Within DFT (PBEsol), Pb₄CdS₂Se₃ (space group No. 166) (remark: without LO-TO splitting) is found to have a highest-frequency Γ mode without LO–TO splitting of 226 cm^-1.

CaMnIrGe2 (space group I-4m2) was studied in PBEsol+SOC, where its density of electronic states g(E) within roughly 0.2 eV on either side of the Fermi level equals 0.352 states/eV per atom, its maximum local spin moment equals 2.648 μ_B and its maximum absolute local orbital moment equals 0.073 μ_B.

UCd₂P₂O₁₀ (space group No. 12) was studied in PBEsol+U, where its transverse sound velocity v_t of the polycrystalline aggregate equals 2.571 km/s and its Debye characteristic temperature from elastic data equals 351.4 K.

Hg₅Se₄Te (space group No. 160) was studied in DFT (r2SCAN), where its mean atomic volume equals 30.8 Å^3/atom.

Ir2Ni4In2C (space group P4/mmm) was studied in MACE-MPA-0 (machine-learned potential), where its bulk modulus equals 174 GPa.

Within SevenNet-l3i5 (machine-learned potential), BaPt2Ge (space group P63/mmc) is found to have a mean atomic volume of 24.5 Å^3/atom.

Within G0W0+BSE, Cl (space group Cmce) is found to have an E_b (lowest direct exciton) of 2.262 eV and a lowest bright exciton energy of 4.244 eV.

Within hybrid DFT (HSE06), Sr₂Mn₄SnSi₃ (space group No. 38) is found to have a net magnetic moment μ of 1.49 μB/atom.